Simulation summary

compound, space group, system, experimental value, functional, result
MgBe2As2, P-3m1, -, -, HSE06 hybrid DFT, calculated E_gap 0.98 eV
Yb2B3, Cmcm, non-spin-polarized, -, r2SCAN meta-GGA, average volume per atom 14.1 Å^3/atom
NaF2, C2/m, -, -, r2SCAN+rVV10, heat of formation -2.01 eV/atom
LiMnCoNi, F-43m, -, -, DFT (PBE), average volume per atom 11.0 Å^3/atom
NaNbSe2, R3m, -, -, r2SCAN meta-GGA, heat of formation -1.19 eV/atom
LiBaP7, R3m, -, -, r2SCAN meta-GGA, calculated density 2.44 g/cm3; energy above the lowest-energy combination of other phases 113 meV/atom; cohesive energy of the solid 3.48 eV/atom
CdB2Te4, I-4, -, -, HSEsol, average volume per atom 25.1 Å^3/atom
Cs3RbNi2O6, Pm, -, -, r2SCAN+U, average volume per atom 21.6 Å^3/atom
HgCd(CN)4, P-43m, -, -, r2SCAN meta-GGA, shear modulus of elasticity 2 GPa; Young's modulus E 5 GPa
TlRuO3, P-31m, -, -, r2SCAN meta-GGA, heat of formation -1.04 eV/atom
BaFeO3, R3m, element: Fe, -, "r2SCAN, calibrated", isomeric shift of the ⁵⁷Fe Mössbauer line 0.12 mm/s
Rb2Cr3F9, P1, -, -, r2SCAN+U, heat of formation -2.92 eV/atom
Tb3ScS6, C2/m, -, -, r2SCAN meta-GGA, heat of formation -2.35 eV/atom
Na2Li2Si3O8, I-4, -, -, DD-r2SCANH, difference between the lowest direct and fundamental band gaps (E_dir − Eg) in DD-r2SCANH 0.00 eV
Gd2Ni2Ga, Immm, -, -, r2SCAN meta-GGA, calculated density 8.89 g/cm3; energy above the lowest-energy combination of other phases -15 meV/atom; cohesive energy of the solid 4.54 eV/atom; total DOS at the Fermi energy 0.74 per eV per atom
BaCd2CoO5, I4/mcm, -, -, r2SCAN meta-GGA, calculated density 6.80 g/cm3; energy above the lowest-energy combination of other phases 194 meV/atom; cohesive energy of the solid 4.07 eV/atom
AgNiCl4, P2/m, -, -, r2SCAN+rVV10, calculated E_gap 0.00 eV
CsNbBr6, F-43m, -, -, r2SCAN meta-GGA, calculated density 3.70 g/cm3; energy above the lowest-energy combination of other phases 13 meV/atom; cohesive energy of the solid 3.21 eV/atom
K2MgSnS4, I-4, -, -, r2SCAN meta-GGA, net magnetization 0.00 μ_B/atom
Eu2HF3, Pn-3m, -, -, "r2SCAN+U, with Eu²⁺ and U = 5 eV", lowest-lying empty 4f level position calculated with r2SCAN + Hubbard U 11.9 eV; position of the highest occupied 4f level (r2SCAN+U) 1.2 eV
RbSrTiRuO6, F-43m, -, -, r2SCAN meta-GGA, heat of formation -2.37 eV/atom
K4NaAl5Te10, I-4, pair: K Na, -, a learned potential, "minimum MLIP antisite pair formation energy (cells relaxed with the MLIP, not with DFT) 0.01 eV; E(lowest other ordering) − E(crystal) from an ML potential (ML-relaxed cells without DFT relaxation, smallest cells only unless clearly negative in another) 3 meV/atom"
RhH2, Fm-3m, -, -, derived from ABINIT (r2SCAN) and from the RPA on formation and cohesion (on PBE's orbitals), shift in formation energy E_f due to the RPA correction 0.13 eV/atom
NiHg, Pm-3m, -, -, DFT (PBEsol), calculated E_gap 0.00 eV
K2AuAlAs2, P42/m, -, -, HSE06 hybrid DFT, calculated E_gap 2.05 eV
MnVO4, C2/m, -, -, r2SCAN+U+rVV10, maximum local magnetic moment 3.28 μ_B; magnetization 0.00 T; energy of the lowest non-ferromagnetic order relative to the ferromagnetic state -4 meV per magnetic atom
BaCeO3, R-3, -, "BaCeO3 (Pnma): formation enthalpy -1686.5 kJ/mol, or -3.4959 eV/atom (298.15 K, calorimetry)", DFT (PBE), heat of formation -3.12 eV/atom
BaLu2PdO5, P4/mbm, -, -, r2SCAN meta-GGA, net magnetization 0.00 μ_B/atom
Mn3Fe3Si2, Im-3m, -, -, DFT (PBE), net magnetization 1.44 μ_B/atom
LiOsO3, Im-3, -, -, r2SCAN meta-GGA, calculated density 8.12 g/cm3; energy above the lowest-energy combination of other phases 53 meV/atom; cohesive energy of the solid 5.11 eV/atom
LiNi2CuB2, P21, -, -, r2SCAN meta-GGA, average volume per atom 9.8 Å^3/atom
Zr2N2Te, I4/mmm, compare: structure, -, PBEsol against the same structure, "E − E_ref (PBEsol, ref: lower-energy structure in the trial report) 84 meV/atom"